DFT results

* InPd2Zr3 in P4/mmm, no. 123: r²SCAN 400–700 nm absorption cross section per volume of a sphere in water in the small-particle limit 20 μm²/μm³, 700–1350 nm absorption cross section per volume of a sphere in water in the small-particle limit 5.7 μm²/μm³
* Ag3LaSe3 in R-3, no. 148: r²SCAN+rVV10 n-type DOS effective mass 0.20 m₀, effective density of states at the conduction band edge at room temperature 2.3e+18 per cm³, energy distance from the lowest conduction band to the next 1.21 eV, effective mass of a hole (m*h) 0.80 m₀, density-of-states mass md* for holes 1.5 m₀, NV (300 K) 4.7e+19 per cm³